Formula  Symmetry  Functional  Mean separation ⟨d⟩ between oxygen and its 3 closest neighbors [Å]
Mo4O2Se3Te3  Pm  rev-vdW-DF2  2.112